Simulation summary

r²SCAN+rVV10 predicts that CoCp(CO)2 adsorbed on bare Ge(100), with buckled dimers (p(2×2)) (adsorbed without dissociation, 0.78/nm²) has a d_min(Co_ads-Ge_surf) of 2.60 angstrom, a largest-magnitude change in Co-C bond length on adsorption (signed) of 0.047 angstrom and a maximum change in C–C bond length upon adsorption of 0.022 angstrom.